Simulation summary

AlN, zinc–hydrogen complex (Zn_Al–H_i), charge -1, spin 1/2, about Cs symmetry by HSE06 (remark: this charge is never the stable one) -> net spin on all the Al atoms 0.08 electrons, net spin on all the H atoms 0.54 electrons, net spin on all the N atoms 0.38 electrons, net spin on all the Zn atoms 0.00 electrons
alpha-Al2O3, nitrogen–zirconium complex (N_O–Zr_Al), charge -1, spin 1/2, about C1 symmetry by PBEsol on HSE06 geometries -> net spin on all the Al atoms 0.06 electrons, net spin on all the N atoms 0.00 electrons, net spin on all the O atoms 0.30 electrons, net spin on all the Zr atoms 0.64 electrons